DFT results

ZrTaO4 in P21/c was studied in HSE06 hybrid DFT, where its calculated band gap equals 0.76 eV. stillwellite-type LaGeBO5 in P3_1, #144 was studied in HSE06 hybrid DFT, where its calculated band gap equals 6.07 eV. Measurements on Bi2Te3 (R-3m) find a band gap of 0.13 eV (tetradymite-type, 300 K). tellurobismuthite (Bi2Te3) was studied in HSE06 hybrid DFT, where its calculated band gap equals 0.86 eV. Within HSE06 hybrid DFT, NaAlH4 in I4_1/a, #88 is found to have a calculated band gap of 5.81 eV. CuAu-ordered GaAlAs2 in P-4m2, #115 was studied in HSE06 hybrid DFT, where its calculated band gap equals 1.82 eV. Ca2PtN2 in Immm, #71 was studied in r2SCAN meta-GGA, where its calculated band gap equals 0.10 eV. scheelite SrWO4 in I4_1/a, #88 was studied in r²SCAN+U, where its calculated band gap equals 5.03 eV. Within HSE06 hybrid DFT, Ga2GeTe in I-42d, #122 is found to have a calculated band gap of 1.13 eV. SnSiTe3 in P-31m, #162 was studied in HSE06 hybrid DFT, where its calculated band gap equals 0.00 eV. SrZn2O3 in Cmc2_1, #36 was studied in HSEsol, where its calculated band gap equals 3.29 eV. SrSn3S4 in R3m was studied in r2SCAN meta-GGA, where its calculated band gap equals 1.08 eV. Within DFT (PBEsol), Ba3Mo2O7 in I4/mmm, #139 is found to have a calculated band gap of 0.00 eV. La2MgGeO6 in R-3, #148 was studied in HSE06 hybrid DFT, where its calculated band gap equals 5.97 eV. Within HSE06 hybrid DFT, Cs3AuGe4 in Pmmn, #59 is found to have a calculated band gap of 1.34 eV. Ti5VC6 in C2/m, #12 was studied in r2SCAN meta-GGA, where its calculated band gap equals 0.00 eV. Within HSE06 hybrid DFT, Ba11(CN2)2N6 in Pnn2, #34 is found to have a calculated band gap of 1.20 eV.